Calculated properties

Crystal & Space group & System & Method & Remark & Result \\
\hline
titanium carbide (TiC) & P63/mmc & +2% equibiaxial strain in (10-10) & DFT (r2SCAN) & - & electronic DOS in a window of about ±0.2 eV centered on the Fermi energy 0.100 states/eV per atom \\
Si8V3Zr & Cm & - & DFT (PBEsol) & - & volume 14 Å3/atom \\
ReS3TeV & P3m1 & - & PBE+D3(BJ) & - & volume 19 Å3/atom \\
CuAu-ordered GaInSb2 & P-4m2 & -2% equibiaxial strain in (001) & DFT (PBEsol) & - & relative change in the (001) interplanar spacing 1.990 % \\
CCrFeN & P3m1 & -1.6% equibiaxial strain in (0001) & DFT-LDA & - & electronic DOS in a window of about ±0.2 eV centered on the Fermi energy 0.629 states/eV per atom; average Fermi velocity 2.343 10⁵ m/s; spin polarisation near the Fermi level -27.75 %; maximum site-projected spin moment 1.251 Bohr magnetons \\
Co7NiSi8 & R3 & +1.5% equibiaxial strain in (0001) & PET-OMat-S (machine-learned potential) & - & strain energy 5.842 meV/atom; average of the two in-plane principal stresses (tension taken as positive) 5.699 GPa \\
CuHf2 & Fd-3m & - & RPBE & - & theoretical band-gap energy 0.0 eV \\
NaVS2 & R3m & - & DFT (PBEsol) & - & theoretical band-gap energy 0.0 eV \\
Co4Rh & R-3m & under uniaxial strain of +1% in the [0001] direction & PET-OMat-S (machine-learned potential) & - & volume 12 Å3/atom \\
CdCu2HfO4 & I4mm & - & DFT (r2SCAN) & - & density ρ 8.150 g/cc; mean nearest-neighbor separation 2.065 Å; cell parameter a 5.661 Å; lattice parameter c 6.130 Å; Hf-site bond length averaged over the 4 nearest neighbours 2.061 Å \\
Na2TiO3 & C2/c & +0.5% uniaxial strain along [001] & DFT (PBEsol) & doubtful & m_h* (harmonic average over directions) 1.430 m₀ \\
Ba2ZrTiO6 & P4/mmm & - & hybrid DFT (HSE06) & - & theoretical min. direct gap 3.735 eV \\
GaSbN2 & P3m1 & at 0.5 GPa & GW (G₀W₀@PBE) & - & theoretical min. direct gap 0.999 eV \\
HfO8Ti2V & Pmmm & under uniaxial strain of -1% in the [001] direction & MACE-MPA-0 (machine-learned potential) & - & volume 11 Å3/atom \\
AsGa2In3Sb4 & R3m & -2.4% equibiaxial strain in (0001) & vdW-DF-cx & - & volume 31 Å3/atom \\
WC-type molybdenum mononitride & - & +2.4% equibiaxial strain in (0001) & PET-MAD-S 1.6 (machine-learned potential) & - & lowest q = 0 optical phonon frequency ν_opt (minus sign if imaginary) 314.4 1/cm \\